A 2D sheet of Ga2SSe (space group P3m1) (2L) was studied in PBE+D3(BJ), where its mean NN distance equals 2.419 Å, its thickness d from the bottommost to the topmost atom equals 12.57 Å and its average layer spacing d_avg equals 7.825 Å.
Within PET-MAD-S 1.6 (machine-learned potential), AlAsIn5N4P (space group Cm) is found to have a formation enthalpy of -0.22 eV atom⁻¹.
Within DFT (LDA), a neutral aluminum vacancy (V(Al)) (next to 4 As) in Al4As2PSb (space group P3m1) (32-atom supercell) (remark: doubtful: the moment doesn't fit the electron count, so bands are partly filled on this k-mesh) is found to have a M_tot per cell of 0.790 μB and a maximum local spin moment of 0.442 μB.
Within DFT-PBE, a neutral magnesium vacancy (V(Mg)) in rocksalt MgS (space group Fm-3m) (54-atom supercell) (remark: doubtful) is found to have a M_tot per cell of 0.421 μB and a maximum local spin moment of 0.026 μB.